Computed values

- L11 CoPt in R-3m: r2SCAN plasma energy 6.92 eV, root mean square (RMS) electron velocity on the Fermi surface 5.31 ×10⁵ m/s, resistivity–mean free path product (ρλ) 6.54 ×10⁻¹⁶ Ω m², minimum plasma frequency 5.45 eV, ħω_p (max) 7.55 eV, resistivity–mean free path product along the best axis 5.43 ×10⁻¹⁶ Ω m²
- cubic Ba2MgTaO6 in Fm-3m, no. 225: r2SCAN cell volume per atom 13.8 Å3/atom
- rhombohedral K3Bi3MnSe8 in R-3m, no. 166: r²SCAN+rVV10 occupied Mn 3d band centre relative to the VBM -3.23 eV, Se 4p electron count per atom (filled states) 4.7, occupied Se 4p band centre relative to the VBM -2.01 eV
- tetragonal Mg2NiIn in P4/mmm, no. 123: r2SCAN average Bader charge of Mg 1.53 e, average Bader charge of Ni -2.09 e, average Bader charge of In -0.97 e
- monoclinic Mg3Pt4Al7 in C2/m, no. 12: r2SCAN interband ε_2 at 3 eV 9.1, interband ε_2 at 5 eV 5.9
- tetragonal YMnGe in P4/nmm, no. 129: r2SCAN average Bader charge of Y 1.50 e, average Bader charge of Mn 0.34 e, average Bader charge of Ge -1.84 e
- tetragonal MgNi2RuC in P4/mmm, no. 123: HSE06 calculated VBM–CBM gap 0.00 eV
- trigonal ScZr2N3 in P-3m1, no. 164: r2SCAN (remark: metallic, and in good metals electrons carry most of the heat) κ_e (Wiedemann–Franz, 300 K) 42 W m⁻¹ K⁻¹, ratio of bulk modulus to shear modulus 1.46, longitudinal sound velocity 8.64 km s⁻¹, shear wave velocity 5.17 km s⁻¹, mean sound velocity v_m 5.72 km s⁻¹, Debye temperature 748 K, κ_L,min 2.0 W m⁻¹ K⁻¹